DFT results

1. AgRhSc₂ (P4/mmm, tetragonal): r2SCAN (ρλ)_max (worst transport axis) 13.6 ×10⁻¹⁶ Ω m²